Calculated properties

Si(100)-(2×1):H with one H on each dimer atom, etch step (*Si)2(*SiH)SiH + HBr(g) → (*Si)2(*SiH)SiBr + H2(g) (HBr replacing H), periodic surface cell, 1.18 nm² in area by transition-state theory on ωB97M-V//r2SCAN+rVV10 with a CCSD(T) cluster correction (remark: r2SCAN+rVV10 missed its lab check on barriers) → log10 of the rate per vacant site in s⁻¹ for barrier crossing from the gas phase, 1 Torr and 25 °C -17.1, log10 of the rate per vacant site in s⁻¹ for barrier crossing from the gas phase, 1 Torr and 250 °C -8.4, log10 of the rate per vacant site in s⁻¹ for barrier crossing from the gas phase, 1 Torr and 600 °C -3.7, log10 of the rate constant (s⁻¹) from the adsorbed state at 25 °C -10.5, log10 of the rate constant (s⁻¹) from the adsorbed state at 250 °C -0.7
chlorine-passivated silicon (001) surface with 2×1 periodicity, reaction SiCl2(g) + Cl* → SiCl3* (insertion in a surface bond) at a surface Ge atom next to Si, slab model with a 2.36 nm² lateral cell by transition-state theory on RPBE//r2SCAN+rVV10 (remark: not checked against measurements) → log₁₀ of the rate of crossing the barrier from the gas, per free site, in s⁻¹, at p = 1 Torr and T = 400 °C -5.5, log₁₀ of the rate of crossing the barrier from the gas, per free site, in s⁻¹, at p = 1 Torr and T = 600 °C -3.9, log₁₀ of the rate of crossing the barrier from the gas, per free site, in s⁻¹, at p = 1 Torr and T = 800 °C -2.9, log₁₀ of the rate of crossing the barrier from the gas, per free site, in s⁻¹, at p = 1 Torr and T = 1000 °C -2.1